Calculated properties

Formula, System, Theory, Remark, Calculated band gap (counting any defect levels) [eV]
layered hexagonal (held flat) AlN with Mg on 25% of the cation sites and Mo on 8.33% of the cation sites, "stress-free, one quasi-random Al32Mg12Mo4N48 cell", LDA, "the same calculation in HSE06 missed its lab check; a structure has almost no gap, so the k-mesh may be too coarse", 0.00